Calculated properties

We ran r2SCAN meta-GGA on NdAc7O8Te4 in P2_1/m and found that its cell volume per atom is 24 Å³/atom.
When the (010) face of Ag4GaTa3O12 in P2_1/m is calculated with r2SCAN meta-GGA, the surface energy per unit area is 0.9 J/m².
When Zr2N2Po in P2_1/m (NSP calculation) is calculated with r2SCAN meta-GGA, the cell volume per atom is 19 Å³/atom.
When K2NiP2 in Cmcm is calculated with r2SCAN meta-GGA, the compression modulus is 27 GPa.
We ran r2SCAN, against HSE06's band edges on a H interstitial defect in MgTe in Fm-3m and found that its ΔE_form(H_i, q = +1) at the VBM is 1.05 eV.
We ran r2SCAN meta-GGA on Ge3Se5 in P-3m1 and found that its shear modulus is 14 GPa and its elastic modulus is 36 GPa.
When Ag2BiCuAl4O12 in Pmmm is calculated with r2SCAN meta-GGA, the shear modulus is 136 GPa and the elastic modulus is 337 GPa.
When the (10-11) face of Zn16PdHf15O48 in R3 is calculated with r2SCAN meta-GGA (remark: may be polar), the surface energy per unit area is 1.8 J/m².